Computed values

HISS gives the (110) surface of FePt4 [I4/m] (13.0 Å film) (remark: doubtful: the cells may be in different spin or electronic states, so their differences needn't come from the stated change) a work function Φ of 5.15 eV.

HSE06 gives the (11-20) surface plane of PtNiAgAl3 [P3m1, no. 156] (5.8 Å thick layer) a work function Φ of 4.31 eV.

GGA-PBEsol gives the (11-20) surface plane of BaSrPt [P3m1, no. 156] (6.6 Å thick layer) a work function Φ of 2.59 eV.

r2SCAN+SOC gives the (010) surface plane of Sc3TaNb2C6 [C2/m, no. 12] (4.8 Å thick layer) a work function Φ of 3.81 eV.